DFT results

| Formula | Case | Theory | on-site spring constant k$_{min}$ of calcium in the most compliant direction [eV/Å²] | on-site IFC of Ca (intermediate axis) [eV/Å²] | Largest eigenvalue of the on-site force-constant matrix of Ca [eV/Å²] |
|---|---|---|---|---|---|
| zinc blende SiC | calcium-on-carbon substitution, defect charge +2, Ca relaxes away from the ideal site | r2SCAN | 5.3 | 14.6 | 23.0 |